First-principles data

AgInSn3 (space group C2/m), (110) surface, 12.7 Å film by r²SCAN+SOC => density of states within about 0.2 eV of the Fermi level 0.365 states/eV per atom